Simulation summary

crystal  space group  system  method  result
Ca4Ti3O10  I4/mmm  -  SCAN  calculated smallest direct gap 2.800 eV
Mg4GaPb5  P4/mmm  on the lattice of Mg4GaSn5  DFT-r2SCAN  mean distance to the nearest neighbour 3.154 Å; mean distance from the Pb site to its 12 nearest neighbours 3.217 Å
CaIn2SiO6  Cc  ε_biax = -3.6% in the (001) plane, all other strains zero  DFT-r2SCAN  mean distance to the nearest neighbour 1.879 Å; shortest distance from O to its first shell of neighbours 1.603 Å; longest distance from O to its first shell of neighbours 2.454 Å
Au2SiSe3  Cmc2_1  -  DFT-r2SCAN  energy of formation -0.2 eV/atom
AgIn6Sn  P4/mmm  -  DFT-PBEsol  energy of formation 0.0 eV/atom
Ru2PtPdNi4  Pmm2  (010) biaxial strain, ε = -2%  PET-OMAD-S (machine-learned potential)  energy relative to the unstrained cell 10.50 meV/atom; mean in-plane stress, positive in tension -6.920 GPa
Ga2AlAs2P  P3m1  -  DFT-PBEsol  hole mass (harmonic mean over directions) 0.180 m_e; shear modulus (Hill average) 43.65 GPa; Young's modulus (Hill average) 109.7 GPa; elastic constant C11 139.3 GPa; elastic constant C12 49.45 GPa
In2B2As3Bi  Fmm2  -  DFT-r2SCAN  volume 22 Å³/atom
YSc2InN4  Pmmm  -  PET-OMat-S (machine-learned potential)  bulk modulus 170 GPa
yttrium oxide bromide  P4/nmm  -  rev-vdW-DF2  mean electron mass 0.68 m_e
Mn3Al5  P4/mmm  -  DFT (LDA)  density of states within about 0.2 eV of the Fermi level 0.831 states/eV per atom; spin polarisation near the Fermi level -73.58 %; largest spin moment on one atom 1.263 μB
RuAl3  P6_3/mmc  -  OFR2  density of states within about 0.2 eV of the Fermi level 0.260 states/eV per atom